DFT results

Al5InN6 (space group R3, No. 146)
functional: DFT (r2SCAN)
remark: without LO-TO splitting
highest optical phonon frequency at Γ: 760 cm^-1

AgGaS3Zn (space group Cm, No. 8)
functional: DFT-PBEsol
remark: without LO-TO splitting
highest optical phonon frequency at Γ: 380 cm^-1

Hf2ZrS2Se4 (space group C2/m), -3% biaxial strain in the (001) plane, other dimensions held
functional: r²SCAN+D3(BJ)
remark: without LO-TO splitting
highest optical phonon frequency at Γ: 323 cm^-1

Ba2V3O9 (space group P21), +1% biaxial strain in the (001) plane
functional: DFT (r2SCAN)
remark: without LO-TO splitting
highest optical phonon frequency at Γ: 948 cm^-1

GaN4Sc3 (space group I4/mmm, No. 139), under an applied pressure of 5 GPa
functional: DFT-PBEsol
remark: without LO-TO splitting
highest optical phonon frequency at Γ: 575 cm^-1

Ba3OS2 (space group P-3m1), +2.4% uniaxial strain along [1-100], other dimensions held
functional: hybrid DFT (HSE06)
remark: without LO-TO splitting
highest optical phonon frequency at Γ: 296 cm^-1

PbPtS6Zr (space group P3m1, No. 156), same cell size and shape as ZrSnPtS6
functional: rVV10
remark: without LO-TO splitting
highest optical phonon frequency at Γ: 324 cm^-1

Cu2ZnSiS2Se2 (space group Fmm2), -1% biaxial strain in the (001) plane
functional: DFT (r2SCAN)
remark: without LO-TO splitting
highest optical phonon frequency at Γ: 465 cm^-1